orthorhombic Ge3Ir2La3 (Cmcm) by r2SCAN → electric field gradient (EFG) Vzz at iridium nuclei 21.1 ×10²¹ V/m², asymmetry parameter η of the Ir EFG tensor 0.01, magnitude of the Ir quadrupole coupling constant 415 MHz, max. NQR freq. (Ir) 208 MHz
orthorhombic Ca5PSb2 (Pnma) by r2SCAN+rVV10 → minimum Ca–P interatomic distance 2.87 angstrom, minimum Ca–Sb interatomic distance 3.18 angstrom
orthorhombic BiCsTe3Zn (Cmcm) by r2SCAN+rVV10 shifted to the HSE06 gap → n at 589 nm 3.63
tetragonal BeMgS2 (I-42d) by r2SCAN → hole-polaron mass m_pol 1.5 m₀
tetragonal Co2MnNZn (P4/mmm) by r2SCAN + spin-orbit coupling → μ_orb of Zn (spins ∥ a) -0.002 μ_B
tetragonal GaGe2La5 (I4/mcm) by r2SCAN → avg. Bader charge (La) 1.04 e, avg. Bader charge (Ga) -1.92 e, avg. Bader charge (Ge) -1.64 e
monoclinic AuLaO3 (P21/m) by r2SCAN → square root of the a-axis mean-square displacement of La at 298 K 0.071 angstrom, root-mean-square displacement of lanthanum atoms along b at 298 K 0.072 angstrom, rms thermal displacement of La atoms parallel to c at 298 K 0.081 angstrom, square root of the a-axis mean-square displacement of Au at 298 K 0.079 angstrom, root-mean-square displacement of gold atoms along b at 298 K 0.069 angstrom, rms thermal displacement of Au atoms parallel to c at 298 K 0.068 angstrom
sulvanite (Cu3S4V), electron transport by HSE06 + spin-orbit coupling → 900 K Seebeck coefficient when doped to 1e+18 carriers per cubic centimeter -821 μV K⁻¹, 900 K Seebeck coefficient when doped to 1e+19 carriers per cubic centimeter -622 μV K⁻¹, 900 K Seebeck coefficient when doped to 1e+20 carriers per cubic centimeter -425 μV K⁻¹, 900 K Seebeck coefficient when doped to 1e+21 carriers per cubic centimeter -232 μV K⁻¹
cubic Ir4SrY (F-43m), 193Ir Mössbauer spectrum by r2SCAN → Ir quadrupole splitting -3.25 mm/s, electric field gradient (EFG) Vzz at iridium nuclei -21.1 ×10²¹ V/m², asymmetry parameter η of the Ir EFG tensor 0.00
orthorhombic LiPuSe4U (Imma) by r2SCAN+rVV10 → average QTAIM atomic volume of Li 4.4 Å3, average QTAIM atomic volume of U 20.9 Å3, average QTAIM atomic volume of Pu 21.3 Å3, average QTAIM atomic volume of Se 39.1 Å3
cubic FeInIrZr (F-43m) by r2SCAN → E above hull 132 meV per atom, DOS(EF) 0.35 per eV per atom, γ_band 3.28 mJ/(mol K²)
monoclinic Au2Bi2Cs3Rb (Pm), 197Au Mössbauer spectrum by r2SCAN+rVV10 → Au quadrupole splitting -4.92 mm/s, electric field gradient (EFG) Vzz at gold nuclei -46.1 ×10²¹ V/m², asymmetry parameter η of the Au EFG tensor 0.18